Simulation summary

Q: What does PET-OMat-S (machine-learned potential) give for MnMo3Ga4 (P4/mmm, no. 123) (remark: not the ground state)?
A: The min. optical phonon freq. at Γ (imag. as negative) is 66.82 1/cm.

Q: What does DFT-r2SCAN give for TiSi (Cmmm, no. 65) (+1.5% uniaxial deformation along [001])?
A: The min. optical phonon freq. at Γ (imag. as negative) is 143.8 1/cm.

Q: What does SevenNet-l3i5 (machine-learned potential) give for PtPdGeSi (Pm, no. 6)?
A: The min. optical phonon freq. at Γ (imag. as negative) is 35.27 1/cm.

Task: estimate the WC result for HfAu2 (I4/mmm, no. 139) (P = 3 GPa).
Answer: min. optical phonon freq. at Γ (imag. as negative) 112.9 1/cm

Task: estimate the MACE-MPA-0 (machine-learned potential) result for Cu5Hg (Cmmm, no. 65).
Answer: min. optical phonon freq. at Γ (imag. as negative) 79.74 1/cm

Q: What does MACE-MPA-0 (machine-learned potential) give for W3Mo4 (Fmm2, no. 42)?
A: The min. optical phonon freq. at Γ (imag. as negative) is 56.41 1/cm.

Task: estimate the EAM (force field) result for Pt7Al (Fm-3m).
Answer: min. optical phonon freq. at Γ (imag. as negative) 66.83 1/cm

Q: What does PET-OMAD-S (machine-learned potential) give for Al2B2P3N (P3m1, no. 156)?
A: The min. optical phonon freq. at Γ (imag. as negative) is 108.6 1/cm.

Q: What does PET-MAD-S 1.6 (machine-learned potential) give for Rb2SiH5F (I4mm, no. 107)?
A: The min. optical phonon freq. at Γ (imag. as negative) is 80.14 1/cm.

Q: What does PET-MAD-S 1.6 (machine-learned potential) give for SrLuF5 (Immm, no. 71)?
A: The min. optical phonon freq. at Γ (imag. as negative) is -42.13 1/cm.

Task: estimate the PET-OMat-S (machine-learned potential) result for LaTiCu2Ni2 (P-3m1, no. 164).
Answer: min. optical phonon freq. at Γ (imag. as negative) 57.83 1/cm

Q: What does DFT-PBEsol give for Mg2IrO4 (P2/m, no. 10) (remark: doubtful)?
A: The min. optical phonon freq. at Γ (imag. as negative) is 96.84 1/cm.

Q: What does DFT-PBEsol give for Pd3Cu3Ga2 (Pmmm, no. 47)?
A: The min. optical phonon freq. at Γ (imag. as negative) is 96.57 1/cm.

Task: estimate the DFT-r2SCAN result for α-NbO2 (I41/a) (+1.2% shear strain between [001] and [110]).
Answer: min. optical phonon freq. at Γ (imag. as negative) 72.02 1/cm

Task: estimate the PET-OMat-S (machine-learned potential) result for Ag8Ni (I4/mmm, no. 139).
Answer: min. optical phonon freq. at Γ (imag. as negative) 78.49 1/cm

Q: What does PET-OMAD-S (machine-learned potential) give for MgCdZnHgS4 (Pmm2, no. 25)?
A: The min. optical phonon freq. at Γ (imag. as negative) is 31.35 1/cm.

Task: estimate the rev-vdW-DF2 result for MgCuO2 (I4mm, no. 107).
Answer: min. optical phonon freq. at Γ (imag. as negative) 72.70 1/cm

Task: estimate the SevenNet-l3i5 (machine-learned potential) result for UReB3 (P63/mmc) (+3.6% biaxial strain in the (0001) plane).
Answer: min. optical phonon freq. at Γ (imag. as negative) 90.23 1/cm

Task: estimate the DFT-PBEsol result for MnFePd3Ni3 (C2/m, no. 12).
Answer: min. optical phonon freq. at Γ (imag. as negative) 65.82 1/cm

Q: What does PET-OMat-S (machine-learned potential) give for Mg3NbN3 (Cmcm, no. 63)?
A: The min. optical phonon freq. at Γ (imag. as negative) is 23.74 1/cm.

Q: What does DFT-r2SCAN give for Hf2Rh6C (Fm-3m, no. 225)?
A: The min. optical phonon freq. at Γ (imag. as negative) is 94.93 1/cm.

Task: estimate the DFT (LDA) result for VMnCoNi (Pmmm).
Answer: min. optical phonon freq. at Γ (imag. as negative) 196.3 1/cm

Task: estimate the SevenNet-0+D3(BJ) (machine-learned potential) result for CO2 (P4_2/mnm, no. 136) (P = 6 GPa).
Answer: min. optical phonon freq. at Γ (imag. as negative) 144.2 1/cm

Task: estimate the DFT-PBEsol result for HfTiZr4In4 (P4/m, no. 83).
Answer: min. optical phonon freq. at Γ (imag. as negative) 66.63 1/cm

Task: estimate the PET-MAD-S 1.6 (machine-learned potential) result for CuGaSeS (P-4, no. 81).
Answer: min. optical phonon freq. at Γ (imag. as negative) 53.67 1/cm

Task: estimate the MACE-MPA-0 (machine-learned potential) result for SrGe2Sb2 (R-3m, no. 166).
Answer: min. optical phonon freq. at Γ (imag. as negative) 27.56 1/cm

Task: estimate the MACE-MPA-0 (machine-learned potential) result for MnRuFeAl (F-43m) (remark: not the ground state).
Answer: min. optical phonon freq. at Γ (imag. as negative) 189.8 1/cm

Task: estimate the PET-OMAD-S (machine-learned potential) result for Pb3Si6C (Imm2, no. 44).
Answer: min. optical phonon freq. at Γ (imag. as negative) 28.03 1/cm

Task: estimate the DFT-PBEsol result for Al2PAs (Pmn21) (+2.4% uniaxial strain along [010]).
Answer: min. optical phonon freq. at Γ (imag. as negative) 62.62 1/cm, orientationally averaged electronic relative permittivity ε_r,∞ 9.050 and direction-averaged n(0) 3.008

Task: estimate the DFT-PBEsol result for Co2Pt3Ni2 (I4mm, no. 107).
Answer: min. optical phonon freq. at Γ (imag. as negative) 65.78 1/cm

Q: What does MACE-MPA-0 (machine-learned potential) give for TiVPd4 (C2/m, no. 12)?
A: The min. optical phonon freq. at Γ (imag. as negative) is 90.73 1/cm.

Task: estimate the DFT-PBEsol result for Sr2PdH4 (I4/mmm, no. 139).
Answer: min. optical phonon freq. at Γ (imag. as negative) 93.83 1/cm